First-principles data

At the r2SCAN+rVV10 level, HfP2S7 [Fddd] shows a volume of 23.7 Å³/atom.
According to r²SCAN, Pd8AgTe2 [C2/m] has a volume of 16.9 Å³/atom.